First-principles data

We ran PBEsol on HSE06 geometries on vanadium incorporated on the Si sublattice in zinc-blende Si0.5Ge0.5 (an ordered alloy, charge -1, spin 1, about Td symmetry, nucleus: Ge with 4 Si at 2.39 to 2.40 Å, 6.06 Å from the atom with the most spin, mean of 12 alike) (remark: the isotropic part lacks core polarization) and found that its ⁷³Ge isotropic HF parameter a is 0.72 MHz and its ⁷³Ge dipolar hyperfine constant T (A∥ = a_iso + 2T) is 0.09 MHz.
We ran hybrid DFT (HSE06) on a defect pair of a substitutional Ga dopant and a substitutional N dopant (Ga_Ge–N_Ge) in diamond-cubic Ge (Fd-3m, no. 227) (at the measured lattice, charge -1, spin 1/2, about C3v symmetry, nucleus: Ge with 4 Ge at 2.45 to 2.46 Å, 9.67 Å from the atom with the most spin, mean of 3 alike) (remark: the cell is far too small for this state; sensitive to the k-mesh; rough, as it's sensitive to the k-mesh; the isotropic part lacks core polarization) and found that its ⁷³Ge isotropic HF parameter a is -6.23 MHz and its ⁷³Ge dipolar hyperfine constant T (A∥ = a_iso + 2T) is -0.15 MHz.
When Cu incorporated on the Ge sublattice (Cu_Ge) in argutite (GeO2) (charge -2, spin 1/2, about C2h symmetry, nucleus: Ge with 6 O at 1.83 to 1.96 Å, 3.38 Å from the atom with the most spin, mean of 2 alike) is calculated with r2SCAN on HSE06 geometries (remark: the isotropic part lacks core polarization), the ⁷³Ge isotropic HF parameter a is -3.05 MHz and the ⁷³Ge dipolar hyperfine constant T (A∥ = a_iso + 2T) is -0.22 MHz.